Compound  Case  Method  Remark  Adsorption energy before reaction (negative if bound) [eV]  Reaction energy (from the separated reactants to the separated products) [eV]  Reaction energy (from the separated reactants to the adsorbed products, before desorption) [eV]  Desorption energy of the gaseous product [eV]
H-covered Si(111) with one adatom bound to each topmost Si  etch step (*Si)SiH2(OH) + HCl(g) → *SiH + SiH2Cl(OH)(g) (HCl breaking the last Si-Si back bond), lateral cell size: 1.15 nm²  rev-vdW-DF2//r²SCAN+rVV10  not checked against measurements  -0.32  -0.69  -0.94  0.25